Computed values

- Cu5Co3 (space group P2/m): r²SCAN DOS near EF (about ±0.4 eV) 0.580 states/eV per atom, spin polarization near the Fermi level -52.15 %, largest single-site spin moment (m_max) 1.869 Bohr magnetons
- In6As5Sb (space group P-1): DFT-LDA DOS near EF (about ±0.4 eV) 0.493 states/eV per atom
- Mo4WV3 (space group P4/mmm): MVS DOS near EF (about ±0.4 eV) 0.620 states/eV per atom
- Hf3SrAs4 (space group P63/mmc), neutral arsenic monovacancy (next to 3 Hf and 3 Sr), 48-atom cell: r²SCAN+D3(BJ) DOS near EF (about ±0.4 eV) 0.348 states/eV per atom
- CaYPd4Ga2 (space group P-6m2), neutral Ga vacancy, 32-atom cell: r²SCAN DOS near EF (about ±0.4 eV) 0.455 states/eV per atom
- Al3TiSc4 (space group P4/mmm): GGA-PBEsol DOS near EF (about ±0.4 eV) 0.783 states/eV per atom, spin polarization near the Fermi level 8.28 %, largest single-site spin moment (m_max) 1.653 Bohr magnetons
- YCaSe2 (space group R-3m): r²SCAN+D3(BJ) DOS near EF (about ±0.4 eV) 0.355 states/eV per atom
- SnVO2 (space group R-3m): TM DOS near EF (about ±0.4 eV) 0.496 states/eV per atom, spin polarization near the Fermi level 78.92 %, largest single-site spin moment (m_max) 1.773 Bohr magnetons
- LaAu5Ga2Sn (space group P4/mmm), Zn substituting for Ga, 1 in 8: DFT-LDA DOS near EF (about ±0.4 eV) 0.405 states/eV per atom
- La2PdAu3Ge4 (space group P-4m2): r²SCAN+SOC DOS near EF (about ±0.4 eV) 0.412 states/eV per atom
- BeCdSi2P4 (space group Ama2): MVS DOS near EF (about ±0.4 eV) 0.083 states/eV per atom
- In2Zn2Au4Ca3 (space group P-3m1): SG4 DOS near EF (about ±0.4 eV) 0.476 states/eV per atom
- GaPtCoTi (space group R3m), neutral cobalt monovacancy, 32-atom cell: GGA-PBEsol (remark: doubtful: the average over energy may be far from the value at the Fermi level itself, and can even change the other way) DOS near EF (about ±0.4 eV) 0.490 states/eV per atom
- NiCrGe (space group Cmcm), neutral germanium monovacancy, 24-atom cell: r²SCAN DOS near EF (about ±0.4 eV) 0.392 states/eV per atom, net spin magnetisation per cell 0.000 Bohr magnetons, largest single-site spin moment (m_max) 3.319 Bohr magnetons
- InB4N4P (space group R3m): AM05 DOS near EF (about ±0.4 eV) 0.141 states/eV per atom
- V3Al (space group Pm-3n), Hg substituting for Al, 1 in 8: r²SCAN DOS near EF (about ±0.4 eV) 1.243 states/eV per atom, spin polarization near the Fermi level -8.35 %, net spin magnetisation per cell 9.813 Bohr magnetons, largest single-site spin moment (m_max) 0.334 Bohr magnetons